First-principles data

SrMgPdGe2 (I-4m2) (shear strain of +4.5% between the [100] and [001] directions) was studied in PET-OMat-S (machine-learned potential), where its lowest q = 0 optical phonon frequency ν_opt (minus sign if imaginary) equals 85.02 cm-1.
KYO2 (P6_3/mmc) was studied in hybrid DFT (HSE06), where its calculated band gap equals 5.8 eV.
Within hybrid DFT (HSE06), SrMgAl4 (P6/mmm) (+2% [11-20] uniaxial strain) is found to have a calculated band gap of 0.0 eV.
Within hybrid DFT (HSE06), AgBi3O6 (P2/m) is found to have a theoretical density of 8.977 g/cm3, a mean distance to the closest neighbouring atom of 2.125 Å, a lattice constant a of 3.980 Å, a lattice parameter b of 5.651 Å, a unit-cell parameter c of 6.944 Å and a conventional-cell β of 100.3 °.
CsHgF (P4/nmm) was studied in PBEsol+D3, where its single-crystal elastic constant C33 equals 65.45 GPa, its single-crystal elastic constant C44 equals 8.83 GPa, its Poisson's ratio (Voigt–Reuss–Hill average) equals 0.338, its polycrystalline longitudinal sound velocity equals 2.665 km s⁻¹, its S-wave velocity of the polycrystalline material equals 1.320 km s⁻¹ and its θ_D from elastic constants equals 150.6 K.
Within SCAN, Al4PAs2Sb (R3m) is found to have an atomic volume of 24 Å³ per atom.
Within PET-MAD-S 1.6 (machine-learned potential), Hf2CoN (Cmcm) (-2.4% [010] uniaxial strain) is found to have an atomic volume of 14 Å³ per atom.
YScAs (P4/nmm) was studied in PET-MAD-S 1.6 (machine-learned potential), where its atomic volume equals 22 Å³ per atom.